| compound | space group | case | theory | remark | result |
|---|---|---|---|---|---|
| gaseous Zr(NMe2)3(O2CH)⁻ | - | doublet, anion of: tris(dimethylamido)(formato)zirconium | ωB97X-D3(BJ) | the ion is at best metastable | largest N–Zr–O bond angle 150 °; angle O-Zr-O 55 ° |
| zinc-blende AlAs | F-43m | interstitial manganese atom | r2SCAN with HSE06 band edges | a lower state may be missing | most positive stable charge 2 e; lowest stable charge state 0.00 e |
| Hf0.5Zr0.5O2 (polar orthorhombic, No. 29) doped with Gd on 12.5% of cation sites and F on 6.25% of anion sites | - | stress-free, one quasi-random Hf14Zr14Gd4O60F4 cell | r²SCAN | - | mean static k value at fixed strain 22.9; κ along the long axis a (static, fixed strain) 20.3; constant-strain static dielectric constant, b-axis component 23.7; ε_33^S (static, polar axis c) 24.8 |
| LiF(100) | - | ligand transfer F* + SnCl4 → Cl* + SnFCl3, which hands Cl to a top Li atom (originally bonded to 5 F), 1.18 nm² cell | RPBE//r2SCAN+rVV10 | r2SCAN+rVV10 missed its lab check on barriers; no saddle was found | E_a from the adsorbed state 0.34 eV; largest cumulative energy rise from any state to a later one on the reaction and desorption pathway 0.75 eV |
| HCOOH(ads) on Br-precovered Mo(321) with an Br areal density of 6.3 × 10^14 cm⁻² | - | 1.11 nm² cell | r2SCAN+rVV10//rev-vdW-DF2 | the same calculation in rev-vdW-DF2 missed its lab check on clean surfaces | surface binding energy of the adsorbate, E_b (negative if bound) -1.21 eV; weakening of adsorption relative to the clean surface (positive if weaker) 0.84 eV |
| interstitial O near the interface of amorphous ZrO2 on amorphous Al2O3 | - | 5.1 Å into the amorphous Al2O3 from interface 2, bonded to 2 O at charge +2, bonded to 3 Al at charge -2, Fermi level at the VBM of amorphous ZrO2, against O2 molecules | HSE06 | one site in one model; the defect moves or rebonds away from this site; not checked against measurements | defect formation energy in charge state 0 1.09 eV; defect formation energy in charge state -1 3.34 eV |
| m-HfO2(-111) chlorinated to 9.2 Cl per nm² | - | reaction Hf* + 4 Cl* + 3 CH3COOH(g) → Hf vacancy + HfCl(CH3COO)3(g) + 3 HCl(g) at a top Hf atom (originally bonded to 4 O and 3 Cl), 1.31 nm² cell | r2SCAN+rVV10 | this method missed its lab check on which materials etch; includes the strain of a crowded layer; may include a rearrangement of the surface | overall reaction energy, normalized per atom removed 1.05 eV |
| amorphous In-Ga-O with In:Ga = 2:1 | - | O atom (bonded to 2 In and 1 Ga; to 3 In and 1 Ga without the defect; 2.75 Å from the defect) at an O vacancy (charge +2; the missing O was bonded to 2 In and 1 Ga; nearest metals Ga at 2.0 Å, In at 2.0 Å, In at 2.5 Å, In at 3.4 Å and In at 3.4 Å) | r²SCAN | such values missed their lab check; a learned potential made the glass | nuclear quadrupole coupling constant C_Q of ¹⁷O 5.54 MHz; EFG asymmetry parameter η 0.06 |